Computed values

Q: What does r²SCAN+U give for Fe2PdO4 (I41/amd)?
A: The magnetization M is 1.14 μB/atom.

Q: What does r2SCAN give for the Zr-Nb-Fe compound Zr2Nb2Fe3 (P6/mmm, hexagonal)?
A: The magnetization M is 0.72 μB/atom.

Q: What does PBE give for the thorium rhenium telluride Th2ReTe (P6_3/mmc, hexagonal)?
A: The magnetization M is 0.00 μB/atom.

Task: estimate the r2SCAN result for Pd3Tl2Se2 (R-3m).
Answer: magnetization M 0.00 μB/atom

Task: estimate the r2SCAN result for NbFe4Al5 (P4/nmm).
Answer: magnetization M 0.00 μB/atom

Task: estimate the r²SCAN+U result for the osmium vanadium fluoride OsVF6 (R-3, rhombohedral).
Answer: magnetization M 0.12 μB/atom

Q: What does optB86b-vdW give for the copper zirconium bromide Cu2ZrBr6 (P-3, trigonal)?
A: The magnetization M is 0.00 μB/atom.

Task: estimate the r²SCAN+rVV10 result for the thallium indium bromide TlInBr2 (R-3m, rhombohedral).
Answer: magnetization M 0.00 μB/atom

Q: What does r2SCAN give for the potassium nickel oxide K3Ni2O4 (Cmcm, orthorhombic)?
A: The magnetization M is 0.11 μB/atom.

Q: What does r2SCAN give for Hf5Pd14 (P4/m)?
A: The magnetization M is 0.00 μB/atom.

Task: estimate the r2SCAN result for Lu2Be3Si3C6 (P31m, trigonal).
Answer: magnetization M 0.00 μB/atom

Task: estimate the r2SCAN result for the lithium magnesium sulfide Li2MgS2 (Cm, monoclinic).
Answer: magnetization M 0.00 μB/atom

Task: estimate the r2SCAN result for the lithium thorium arsenide LiThAs (I4/mmm, tetragonal).
Answer: magnetization M 0.00 μB/atom

Q: What does HSEsol give for LaSeBr (R-3m)?
A: The magnetization M is 0.00 μB/atom.

Task: estimate the r²SCAN+rVV10 result for Be7BP3 (Amm2, orthorhombic).
Answer: magnetization M 0.00 μB/atom

Task: estimate the r2SCAN result for the scandium tantalum copper phosphide Sc2TaCu2P4 (P-3m1, trigonal).
Answer: magnetization M 0.00 μB/atom

Q: What does r²SCAN+rVV10 give for the rubidium copper chloride RbCuCl3 (I4/mcm, tetragonal)?
A: The magnetization M is 0.00 μB/atom.

Q: What does r2SCAN give for the lithium iridium telluride LiIrTe2 (P-3m1, trigonal)?
A: The magnetization M is 0.00 μB/atom.

Q: What does r²SCAN+U give for the potassium manganese oxide KMnO2 (C2/m, monoclinic)?
A: The magnetization M is 0.00 μB/atom.

Q: What does r²SCAN+U give for the lithium chromium fluoride LiCrF3 (Cc, monoclinic)?
A: The magnetization M is 0.80 μB/atom.

Task: estimate the r2SCAN result for Sr2SBr2 (P6_3mc, hexagonal).
Answer: magnetization M 0.00 μB/atom

Task: estimate the r²SCAN+rVV10 result for the bismuth telluride Bi2Te3 (P-3m1, trigonal).
Answer: magnetization M 0.00 μB/atom

Task: estimate the rev-vdW-DF2 result for HSi2O3Br (P1).
Answer: magnetization M 0.00 μB/atom

Q: What does r²SCAN+U+rVV10 give for the lithium chromium oxide Li13Cr5O18 (C2/c, monoclinic) (remark: the magnetic order is undecided)?
A: The magnetization M is 0.19 μB/atom.